Calculated properties

FeIr2Rh (space group #119)
functional: HISS
near-Fermi-level density of states (DOS, window half-width ≈ 0.2 eV): 0.395 states/eV per atom
spin polarisation near the Fermi level: 9.43 %
maximum site-projected spin moment: 3.644 μB